DFT results

Calculations on CaUSi2O7 (space group C2) with r2SCAN+U yield a mean electron mass of 8.80 electron masses.

With r2SCAN, we obtain for MnRuY (space group Imma) a bulk modulus of 112 GPa.

Calculations on Ag3NbO4 (space group Pmn21) with r2SCAN yield a nearest neighbours (Nb–O) of 1.82 Å and a nearest neighbours (Ag–O) of 2.12 Å.

Calculations on CeNiSi2 (space group Cmcm) with r2SCAN yield a mean Bader basin volume (Ce) of 19.4 Å³, a mean Bader basin volume (Ni) of 14.4 Å³ and a mean Bader basin volume (Si) of 17.1 Å³.

With r2SCAN+rVV10, we obtain for Tl2Ag2USe4 (space group C2/m) a mean Bader charge (Tl) of 0.57 e, a mean Bader charge (Ag) of 0.24 e, a mean Bader charge (U) of 1.94 e and a mean Bader charge (Se) of -0.89 e.

With r2SCAN+rVV10, we obtain for La5P2Si2 (space group Cmce) a resistivity times mean free path along worst axis of 38.0 ×10⁻¹⁶ Ω m² and a spin polarisation of current of 16 %.

Calculations on AlCrMnNb (space group F-43m) with r2SCAN yield a reflectance (450 nm) of 55 %, a reflectance (550 nm) of 54 %, a reflectance (633 nm) of 55 % and a reflectance (650 nm) of 55 %.

Calculations on CuIn4Pd (space group P4/mmm) with r2SCAN yield an electrons per atom (filled shells, Pd 4d) of 9.3, a band centre from the Fermi level (filled shells, Pd 4d) of -3.48 eV, an electrons per atom (filled shells, Cu 3d) of 9.7, a band centre from the Fermi level (filled shells, Cu 3d) of -3.46 eV, an electrons per atom (filled shells, In 5s) of 1.1 and a band centre from the Fermi level (filled shells, In 5s) of -5.66 eV.